## O vacancy near the amorphous HfO2/amorphous InGaZn4O7 interface, 1.8 Å deep in a-InGaZn4O7, measured from interface 1
TASK results
remark: one site in one model; one charge is only metastable; the glass itself may hold the carrier; a lower structure may be missing; the same calculation in HSE06 missed its lab check
thermodynamic charge-state transition energy (+2/0) measured from the valence band top of amorphous InGaZn4O7: 2.43 eV

## interstitial carbon near the interface between amorphous Al2O3 and the underlying amorphous InGaZn4O7, 1.3 Å into the amorphous Al2O3 from interface 2, bonded to 2 O + 1 Zn at charge +2, bonded to 1 Al + 1 In + 2 O at charge 0
HSE results
remark: one site in one model; one charge is only metastable; includes a wider rearrangement of the stack; not converged with the cell's size; this method missed its lab check
thermodynamic charge-state transition energy (+1/0) measured from the valence band top of amorphous InGaZn4O7: 2.50 eV
E_CBM(a-InGaZn4O7) − ε(+1/0): -0.03 eV
thermodynamic charge-state transition energy (+1/0) measured from the valence band top of amorphous Al2O3: 2.53 eV
E_CBM(a-Al2O3) − ε(+1/0): 2.91 eV